Calculated properties

| Compound | System | Method | Remark | Binding energy (positive if they attract) (B_Ge(-1) + F_i(+1) → B_Ge–F_i(0)) [eV] |
|---|---|---|---|---|
| zinc-blende SiGe | B_Ge–F_i, an ordered alloy | HSE06 | B_Ge–F_i(0) can rearrange into a lower defect; B_Ge–F_i can rearrange into a lower defect; F_i(+1) can rearrange into a lower defect; F_i can rearrange into a lower defect | 0.66 |